DFT results

Q: What does PBEsol give for neutral Cd on the Hg site in CdHgZnS3 (space group P3m1) (relative to the pure elements, supercell of 24 atoms) (remark: doubtful: it includes the strain energy of another functional's geometry)?
A: The energy of formation is -0.90 eV.

Task: estimate the PBE result for a neutral Bi-site vacancy (4-fold site) in Y2PdNiBi2 (space group R3m) (relative to the pure elements, supercell of 24 atoms) (remark: doubtful: it includes the strain energy of another functional's geometry).
Answer: energy of formation 3.23 eV

Task: estimate the LDA result for a neutral C interstitial defect in HfZrTiN3 (space group P3m1) (relative to the pure elements, supercell of 24 atoms) (remark: doubtful: it includes the strain energy of another functional's geometry).
Answer: energy of formation 4.02 eV

Q: What does PBE give for a neutral Ge-on-Sn antisite in SnGe2Si5 (space group R3m) (32-atom cell, from the pure elements)?
A: The energy of formation is -0.44 eV.

Task: estimate the PBEsol result for a neutral Ti vacancy in Ti2SiGe (space group P2/m) (24-atom cell, from the pure elements) (remark: doubtful: it includes the strain energy of another functional's geometry).
Answer: energy of formation 2.04 eV

Q: What does PBEsol give for a neutral Ge-site vacancy (site 1 of 2) in trigermanium tetranitride (space group P31c) (28-site supercell, μ_Ge at the Ge-rich limit)?
A: The energy of formation is 9.82 eV.

Task: estimate the PET-OMat-S (machine-learned potential) result for a neutral Co-site vacancy (site 2 of 2) in Co2PtCu2Al5 (space group P4mm) (relative to the pure elements, supercell of 40 atoms).
Answer: energy of formation 1.13 eV

Q: What does PBE give for a neutral O-site vacancy in LiAg3O2 (space group Ibam) (relative to the pure elements, supercell of 24 atoms)?
A: The energy of formation is 1.72 eV.

Q: What does PBE give for a neutral Nb-site vacancy in TaNbP4 (space group Cm) (relative to the pure elements, supercell of 36 atoms)?
A: The energy of formation is 5.69 eV.

Q: What does PBE+D3(BJ) give for a neutral La self-interstitial in CaLaCu4Ge4 (space group C2/m) (relative to the pure elements, supercell of 30 atoms) (remark: doubtful: it includes the strain energy of another functional's geometry)?
A: The energy of formation is 1.20 eV.

Q: What does PBEsol give for a neutral Ga-site vacancy (next to 2 As and 2 P) in Ga3P2As (space group I-4m2) (relative to the pure elements, supercell of 30 atoms)?
A: The energy of formation is 3.66 eV.

Task: estimate the PBEsol result for a neutral Nb vacancy in TaNbP2 (space group Imm2) (36-atom cell, from the pure elements) (remark: doubtful).
Answer: energy of formation 4.84 eV

Task: estimate the PBEsol result for a neutral B interstitial defect in L10 VIr ((001) biaxial strain ε = +0.75%, 32-atom cell, Ir-rich limit).
Answer: energy of formation 0.12 eV

Task: estimate the PET-OMAD-S (machine-learned potential) result for a neutral La vacancy (site 1 of 3) in LaY (space group R3m) (24-atom cell, Y-rich).
Answer: energy of formation 0.86 eV

Task: estimate the PET-MAD-S 1.6 (machine-learned potential) result for a neutral Si-site vacancy in Li2CdSiGe2 (space group R3m) (relative to the pure elements, supercell of 24 atoms).
Answer: energy of formation 0.46 eV

Task: estimate the PBEsol result for a neutral Sn-site vacancy (site 1 of 4) in SnGe (space group P3m1) (32-site supercell, μ_Ge at the Ge-rich limit) (remark: doubtful: it includes the strain energy of another functional's geometry).
Answer: energy of formation 1.77 eV